DFT results

Compound	Symmetry	Theory	Remark	Result
SbCN3	R-3c	HSE06 hybrid DFT	without LO-TO splitting	maximum zone-center phonon frequency (no LO-TO splitting) 1368 cm^-1
ThFe<sub>2</sub>Si<sub>2</sub>	I4/mmm, no. 139	r2SCAN meta-GGA	-	crystal density 8.08 g/cm^3; cohesive energy E<sub>c</sub> 5.46 eV/atom; density of states at the Fermi level 0.482 per eV per atom
trigonal Ti<sub>2</sub>C	R-3m, no. 166	r²SCAN+rVV10	-	free-carrier plasma frequency along the direction where it is highest 4.06 eV; largest minus smallest principal plasma frequency 1.04 eV
B1 ScN	-	r2SCAN meta-GGA	-	electron effective mass m* 0.25 mₑ
NaBa4Bi3O12	Im-3m	HSE06 hybrid DFT	-	calculated band gap 2.09 eV
Cs<sub>2</sub>VOF<sub>5</sub>	Cm, no. 8	r2SCAN meta-GGA	-	crystal density 4.35 g/cm^3; energy relative to competing phases -51 meV per atom; cohesive energy E<sub>c</sub> 4.55 eV/atom
TlPbAcCl6	Imm2	r²SCAN+rVV10	-	calculated band gap 3.88 eV
NbOF<sub>3</sub>	Imm2, no. 44	r²SCAN+rVV10	-	crystal density 4.30 g/cm^3; energy relative to competing phases 71 meV per atom; cohesive energy E<sub>c</sub> 5.67 eV/atom